Compound; Space group; System; Functional; Remark; Result
reaction MoBr4(g) + N2H4(g) → Mo(s) + N2(g) + 4 HBr(g); -; -; optB88-vdW//rev-vdW-DF2; this method missed its lab check, putting depositions too far uphill; "electronic reaction energy ΔEr 0.83 eV; ΔrG at 200 °C, pi = 1 bar for every gas -1.49 eV; ΔrG at 300 °C, pi = 1 bar for every gas -1.86 eV; ΔrG at 400 °C, pi = 1 bar for every gas -2.24 eV"
an extra Mo atom in amorphous Ti47N33O20; -; relaxed from the largest voids, mean over sites; r2SCAN; a learned potential made the glass; "net atomic charge of Mo at its resting site from Bader analysis 0.84 e; atoms-in-molecules (AIM) volume of Mo at its stable site 15.7 Å³; magnetic moment of Mo at rest (not at a saddle point) 0.0 μB; distance from Mo to its nearest neighbor at rest 2.06 angstrom"
low-density a-InGaZnO4 model with ρ = 4.75 g·cm⁻³; -; "O atom (bonded to 3 In; 3.47 Å from the defect) at an O vacancy (charge +2; the missing O was bonded to 2 In and 1 Ga; nearest metals Ga at 1.7 Å, In at 2.5 Å, In at 2.7 Å, Zn at 3.1 Å and In at 3.4 Å)"; r2SCAN; "such values missed their lab check; a learned potential made the glass"; "C_Q(¹⁷O) 4.06 MHz; asymmetry parameter of the nuclear quadrupole interaction 0.55"
h-boron nitride; -; Pd_B, with the pure elements as reservoirs; HSE06; "a hybrid suits this metal reservoir poorly; not checked against measurements"; "midgap formation energy 8.76 eV; most stable charge state with the Fermi level at midgap 0.00 e; ΔEf(q = +1) with the Fermi energy at the VBM 7.39 eV; ΔEf(q = 0) with the Fermi energy at the VBM 8.76 eV; ΔEf(q = -1) with the Fermi energy at the VBM 11.66 eV; ΔEf(q = -2) with the Fermi energy at the VBM 15.92 eV"
F adatom overlayer on W(110); -; 1.14 nm² cell; optB88-vdW//rev-vdW-DF2; -; "mean formation energy per adsorbate at 16.7 per nm², against F2(g) -3.78 eV; mean formation energy per adsorbate at 17.6 per nm², against F2(g) -3.74 eV; mean formation energy per adsorbate at 19.3 per nm², against F2(g) -3.50 eV"
tetragonal P42/nmc Hf0.5Zr0.5O2 with Si substituting 3.12% of the cations; -; stress-free, one quasi-random Zr16Hf15SiO64 cell; r2SCAN; "the same calculation in r2SCAN+rVV10 missed its lab check; the tetragonal cell is distorted, and is tetragonal only on average; functionals disagree widely"; "mean static relative permittivity at constant strain 34.5; lowest principal static dielectric constant at constant strain 18.7; second-largest principal static permittivity at constant strain 39.2; largest principal static relative permittivity ε^S 45.6"
non-crystalline SiO2 with 4.1 surface OH groups per square nanometer; -; "tetrakis(dimethylamido)hafnium adsorbed on a full inhibitor layer of 1,2,4-triazole (bound by triazole + OH* → C2H2N3* + H2O; 3.4 per nm²), 1.45 nm² cell"; transition-state theory on ωB97M-V//r²SCAN+rVV10; "not checked against measurements; one patch of a glass that a learned potential made; the slab has a lower form; with estimated vibrations"; "Ea(molecular desorption, 250 °C) in the Arrhenius rate law 1.12 eV; log10 of the first-order rate constant for molecular desorption in s⁻¹ at 150 °C 8.5; log10 of the first-order rate constant for molecular desorption in s⁻¹ at 250 °C 11.0; log10 of the first-order rate constant for molecular desorption in s⁻¹ at 350 °C 12.8"
tetragonal Mo3B2; #127; -; r²SCAN + Boltzmann transport; this method missed its lab check; "electrical resistivity due to phonon scattering at 295 K, current along a 18.9 uOhm cm; ρph along the c axis at 295 K 27.6 uOhm cm; orientationally averaged phonon-limited resistivity at 295 K 21.1 uOhm cm"